Compound  Case  Functional  Remark  Shortest bond length Si-N [Å]  Longest bond length Si-N [Å]  Bond length Si-N (to the adsorbate) [Å]
β-Si₃N₄(0001) (6.0 NH₂/nm², 6.0 NH/nm²)  surface Si atom (bonded to 3 N, and to N of the adsorbate; 1.4 Å below the adsorbate-free surface's top heavy atom) beside reacted NH (turned into H3N2 (with NH2 from the slab, on Si)), surface coverage 0.67 nm⁻²  r2SCAN+rVV10  other products may be lower  1.71  1.74  1.74